Q: What does PBEsol ΔSCF on r2SCAN+rVV10 geometries give for an F atom (bonded to P; F-P 1.54 Å; one of 3 alike) of gaseous phosphorus pentafluoride (PF5) (isolated, in vacuum)?
A: The F 1s binding energy (referenced to the vacuum level, calibrated to one measured line) is 695.18 eV and the F 1s binding energy minus that of F bonded to H in gaseous HF is 0.87 eV.

Task: estimate the r2SCAN result for Sb-doped ZnO (P63mc, 2.08% of Zn sites substituted, 8.8×10²⁰ cm⁻³) (regular array of uncharged dopant atoms, r2SCAN-optimized cell of the undoped host, site point group 3m, spin-orbit effects omitted) (remark: not checked against measurements; another form is close in energy, and other methods may prefer it).
Answer: energy of the lowest split conduction-band-edge level in the doped crystal relative to the undoped edge -1.069 eV, fraction of conduction-band-edge spectral weight in the lowest of the split levels 25 %, energy of the second-lowest split conduction-band-edge level in the doped crystal relative to the undoped edge 0.333 eV and unfolding weight of the second CBM sublevel in order of increasing energy 71 %

Q: What does HSE06 give for the Sn–vacancy pair (Va$_{\mathrm{Si}}$–Sn$_{\mathrm{Si}}$) in diamond cubic silicon [Fd$\bar{3}$m] (charge -1, spin 1/2, about C2h symmetry, nucleus: Si with 4 Si at 2.36 to 2.39 Å, 3.93 Å from the atom with the most spin, mean of 4 alike) (remark: sensitive to the k-mesh; the isotropic part lacks core polarization)?
A: The A$_{iso}$(²⁹Si) is -8.62 MHz and the b(²⁹Si) (A∥ = a + 2b) is -1.67 MHz.

Q: What does B3LYP-D4/C-PCM with 12 explicit outer waters give for the dication [MoO(OH)(H$_2$O)$_4$]²⁺ in water (oct., spin mult. 2)?
A: The mean Mo–O(oxido) bond length is 1.673 Å, the d$_{avg}$(Mo–OH) is 1.918 Å, the average Mo–OH₂ bond length is 2.142 Å, the average number of hydrogen bonds donated to outer-sphere water molecules is 8.7 and the average number of HBs accepted from the outer solvating waters is 1.3.

Task: estimate the PBEsol result for the band of the rock of NH2 bonded to Al (mixed with the wag of NH2 bonded to Al; the lower in wavenumber of 2 such; 4 modes per cell) at the reacting site after the step N-H* + HfCl4 → N-HfCl3* + HCl on AlN(10$\bar{1}$0) with NH$_2$ and H coadsorbed one per site on all first-layer Al and N atoms respectively (computational cell 0.9 nm² in area) (remark: the product may have lower forms; less sure, as it couples to atoms that were held).
Answer: mean harmonic wavenumber weighted by IR intensity 674 cm^-1

Q: What does PBE0-D3(BJ)/SMD//B3LYP-D4 with 12 explicit outer waters give for the aqueous deprotonation reaction [BaF(H$_2$O)$_7$]⁺ → [BaF(OH)(H$_2$O)$_6$] + H⁺ (remark: the same calculation in ωB97M-V/SMD missed its lab check; the method's mean absolute error on like measurements is 2.2 log units)?
A: The pKa value at 25 °C is 13.2.

Q: What does r2SCAN+rVV10 give for the reaction Hf(NO3)4 → HfN4O12* (with its ring open) at a full inhibitor layer of acetic acid (bound by AcOH → C2H3O2* + ½ H2; 7.6 per nm²), less one molecule per cell, on pristine Ru(0001) (1.57 nm² of surface per supercell) (remark: not checked against measurements; the top may be a constrained point on the way into the layer)?
A: The transition-state energy relative to the separated reactants is -0.42 eV.

Task: estimate the r2SCAN+rVV10 result for an Pd adatom on free-standing bicrystalline graphene with a pentagon-heptagon tilt boundary, θ = 21.8° (remark: this method missed its lab check).
Answer: −ΔE$_{ads}$ at the most stable site, relative to the free atom 1.80 eV, energy of the transition state for crossing the sheet, with the free atom as zero 4.96 eV, E$_f$ at the lowest-energy site (μ_Pd = bulk Pd) 2.64 eV, E$_f$ of the penetration transition state (μ_Pd = bulk Pd) 9.40 eV, ΔE at the most stable site, relative to an adatom on the defect-free sheet -0.28 eV and transition-state energy for passing through the sheet, relative to an adatom on the pristine sheet 6.48 eV

Task: estimate the scalar-relativistic Hartree-Fock result for an isolated pair of neutral Sr and Mo atoms (lowest electronic state found, head-on collision, by centre-of-mass energy) (remark: not checked against measurements).
Answer: distance of closest approach at 1 eV 2.783 Å, distance of closest approach at 3 eV 2.334 Å, distance of closest approach at 10 eV 1.826 Å, distance of closest approach at 30 eV 1.484 Å, distance of closest approach at 100 eV 1.172 Å and distance of closest approach at 300 eV 0.914 Å

Task: estimate the optB86b-vdW on r2SCAN geometries result for Au diffusing by the vacancy mechanism in HfN (hafnium mononitride) [Fm$\bar{3}$m] (N-site substitutional–vacancy pair, vacancy also on the N site) (remark: not checked against measurements).
Answer: solute–vacancy binding energy (positive = attractive) 0.16 eV

Task: estimate the r2SCAN result for the vacancy–C complex (Va$_{\mathrm{As}}$–C$_{\mathrm{As}}$) in zinc-blende aluminum arsenide [F$\bar{4}$3m] (lowest formation energy configuration for each q) (remark: not checked against measurements).
Answer: lowest principal value of the elastic dipole tensor for q = +2, E$_F$ = E$_{VBM}$ (positive = expansive) -7.8 eV, median eigenvalue of P$_{ij}$ for q = +2 and E$_F$ = E$_v$ (positive = lattice expansion) -7.0 eV and maximum eigenvalue of the elastic dipole tensor P$_{ij}$ for q = +2 and E$_F$ = E$_{VBM}$ (positive = expansive) -2.6 eV

Q: What does r2SCAN+rVV10 give for tetragonal (P42/nmc) ZrO2 with In on 3.12% of the cation sites and Nb on 3.12% of the cation sites (stress-free, one quasi-random Zr30InNbO64 cell) (remark: not checked against measurements)?
A: The smallest pseudocubic lattice constant is 5.081 Å, the intermediate pseudocubic lattice parameter is 5.082 Å and the longest pseudocubic lattice constant is 5.211 Å.

Q: What does r2SCAN+rVV10//rev-vdW-DF2 give for the reaction Rh(CH2CHCH2)3(g) + 21/2 H2(g) → Rh(s) + 9 CH4(g) (remark: this method missed its lab check, putting depositions too far uphill)?
A: The electronic energy of reaction is -11.49 eV, the free energy change of the reaction at 200 °C, 1 bar of each gas is -8.99 eV, the free energy change of the reaction at 300 °C, 1 bar of each gas is -8.79 eV and the free energy change of the reaction at 400 °C, 1 bar of each gas is -8.54 eV.

Task: estimate the ωB97M-V//ωB97X-D3(BJ) result for the gas-phase dissociative ionization e⁻ + RuMeCl3 → RuMeCl2 + Cl⁺ + 2 e⁻ (remark: not checked against measurements; a ground state's spin is unsure).
Answer: thermochemical threshold at 0 K 15.48 eV

Q: What does HSE06 on r2SCAN geometries give for an O atom (bonded to 2 In and 1 Ga; 2.47 Å from the defect) at an O vacancy holding one H (charge +1; as H on metal; the missing O was bonded to 1 In and 2 Ga; nearest metals Ga at 2.1 Å, Ga at 2.5 Å, In at 3.1 Å, Ga at 3.2 Å and Ga at 3.6 Å) in amorphous In-Ga oxide (In:Ga = 2:1) (remark: such values missed their lab check; a learned potential made the glass)?
A: The ¹⁷O QCC (C_Q) is 4.91 MHz.

Task: estimate the RPBE//rev-vdW-DF2 result for the reaction SiH3I* → SiH2I* + H* on Co/Si-terminated CoSi(100) (remark: not checked against measurements).
Answer: energy change of the surface reaction, each species adsorbed on its own -0.16 eV

Q: What does PBEsol give for an Ir adatom on bare MgO(100) (remark: the same calculation in r2SCAN+rVV10 missed its lab check on barriers)?
A: The lowest-barrier direction's hop activation energy is 0.661 eV.

Task: estimate the LDA result for t-phase ZrO$_2$ (space group P42/nmc) with 3.12 cation% C (0 GPa, Zr$_{31}$CO$_{64}$ quasirandom supercell, single configuration) (remark: not checked against measurements).
Answer: smallest pseudocubic lattice constant 5.037 Å, intermediate pseudocubic lattice parameter 5.037 Å and longest pseudocubic lattice constant 5.099 Å

Q: What does RPBE//rev-vdW-DF2 give for HCOO adsorbed on Mo(110) with an O precoverage of 6.2 nm⁻² (slab area 1.12 × 10⁻¹⁴ cm² per cell) (remark: the same calculation in rev-vdW-DF2 missed its lab check on clean surfaces)?
A: The ΔE$_f$ (vs. H$_2$O(g), CH$_4$(g), H$_2$(g)) is 1.25 eV and the change in E$_{ads}$ with respect to the pristine surface (positive = less strongly bound) is 0.27 eV.

Q: What does ωB97M-V//r2SCAN+rVV10 give for the reaction O-H* + Ru(tmm)(CO)3 → O-Ru(CO)3(tmm·H)* (Ru(tmm)(CO)3 = tricarbonyl(trimethylenemethane)ruthenium) at a full inhibitor layer of 1,2,4-triazole (bound by triazole + OH* → C2H2N3* + H2O; 3.4 per nm²), less one molecule per cell, on a-SiO$_2$ (4.1 OH/nm²) (1.45 nm² of surface per supercell) (remark: not checked against measurements; one patch of a glass that a learned potential made; the slab has a lower form)?
A: The transition-state energy relative to the separated reactants is 0.84 eV, the activation barrier relative to the adsorbed state is 1.54 eV, the TS energy on the inhibited surface relative to that on the uninhibited surface, each at its best site is 0.71 eV and the reaction energy from the separated reactants to the adsorbed products is -0.50 eV.

Q: What does r2SCAN+rVV10 give for the reaction [C4H10O3P]H* + MoCl5 → [C4H10O3P]MoCl4* + HCl at a full inhibitor layer of butylphosphonic acid (bound by BuPO3H2 → PC4H10O3* + ½ H2; 5.4 per nm²) on pristine W(110) (1.48 nm² of surface per supercell) (remark: not checked against measurements; from a constrained structure, not a true saddle; the adsorbed precursor is ionized, so this holds only at about one per cell)?
A: The activation barrier relative to the adsorbed state is 2.45 eV.

Task: estimate the ωB97M-V//ωB97X-D3(BJ) result for the breakup of the free GeH$_2$(GeH$_3$)⁻ ion into separated GeH$_2$ and GeH$_3$⁻ fragments (remark: not checked against measurements).
Answer: E$_{diss}$ at 0 K 2.26 eV

Task: estimate the r2SCAN+rVV10//rev-vdW-DF2 result for adsorbed AlBrCl$_3$ on Al-terminated Al$_3$Ta(110) (remark: the same calculation in rev-vdW-DF2 missed its lab check).
Answer: ΔE$_f$ [Al(s), HBr(g), HCl(g), H$_2$(g) reference] -7.06 eV

Q: What does scalar-relativistic r2SCAN give for an isolated pair of neutral Rh and Te atoms (lowest electronic state found, classical scattering by the repulsive part of the potential, Rh striking Te at rest, by laboratory energy) (remark: not checked against measurements)?
A: The S$_n$(E = 181 eV) is 475 eV Å², the S$_n$(E = 542 eV) is 937 eV Å², the S$_n$(E = 1806 eV) is 1750 eV Å² and the S$_n$(E = 5419 eV) is 2870 eV Å².